r2SCAN meta-GGA gives a Zn atom (bonded to 4 O; 3.89 Å from the defect) at an O vacancy (charge 0; the missing O was bonded to 2 Ga and 2 Zn; nearest metals Zn at 1.6 Å, Zn at 1.6 Å, Ga at 1.9 Å, Ga at 2.5 Å and Ga at 3.5 Å) in amorphous Ga-Zn mixed oxide with a molar Ga-to-Zn ratio of 2:1 (remark: such values missed their lab check; a learned potential made the glass) a ⁶⁷Zn NQCC (C_Q) of 18.7 MHz and an EFG asymmetry parameter η of 0.23.